Calculated properties

With r2SCAN with the RPA's correction, we obtain for a neutral Pd vacancy in BaPd5 in P6/mmm a V_Pd formation energy (RPA-corrected) of 0.85 eV.